compound, symmetry, case, functional, remark, result
inverse spinel Zn2SnO4, P4_122, substitutional platinum on the tin site (PtSn), r2SCAN meta-GGA, the spin is unsure, "unpaired electrons (charge +1) 1; unpaired electrons (charge 0) 0.0; local moment on the Pt atom (charge +1, in its PAW sphere) 0.27 μB"
Ge4SeS3, P-1, "substitutional niobium on the germanium site (NbGe), atomically ordered alloy, substitution at the 2i Wyckoff site, 3 neighbouring S atoms, average site–S distance 2.44 Å", r2SCAN+rVV10, the spin is unsure, "unpaired electrons (charge +2) 1; unpaired electrons (charge +1) 2; unpaired electrons (charge 0) 3; unpaired electrons (charge -1) 2; unpaired electrons (charge -2) 1; local moment on the Nb atom (charge +2, in its PAW sphere) 0.79 μB"
YAG (Y3Al5O12), -, substitutional cadmium on the yttrium site (CdY), r2SCAN meta-GGA, -, unpaired electrons (charge 0) 1; unpaired electrons (charge -1) 0.0
HfZrO4, P-1, "substitutional calcium on the hafnium site (CaHf), atomically ordered alloy", r2SCAN meta-GGA, -, unpaired electrons (charge 0) 0.0; unpaired electrons (charge -1) 1; unpaired electrons (charge -2) 0.0
monoclinic As2Se3, -, "substitutional cobalt on the arsenic site (CoAs), 4e position, CN = 3 (Se), average neighbour distance 2.42 Å", r2SCAN+rVV10, -, "unpaired electrons (charge -1) 3; local moment on the Co atom (charge -1, in its PAW sphere) 2.32 μB"
Bi3SbTe6, R-3m, "tungsten interstitial (W_i), atomically ordered alloy", r2SCAN+rVV10, the spin is unsure; a lower state may be missing, "unpaired electrons (charge +3) 3; unpaired electrons (charge +2) 2; local moment on the W atom (charge +3, in its PAW sphere) 2.23 μB; local moment on the W atom (charge +2, in its PAW sphere) 1.53 μB"
MgZnSe2, P-4m2, "substitutional manganese on the magnesium site (MnMg), atomically ordered alloy", r2SCAN+rVV10, -, "unpaired electrons (charge +1) 4; unpaired electrons (charge 0) 5; local moment on the Mn atom (charge +1, in its PAW sphere) 4.08 μB; local moment on the Mn atom (charge 0, in its PAW sphere) 4.39 μB"
ZrSiO4, I4_1/amd, substitutional calcium on the zirconium site (CaZr), r2SCAN meta-GGA, -, unpaired electrons (charge 0) 0.0; unpaired electrons (charge -1) 1; unpaired electrons (charge -2) 0.0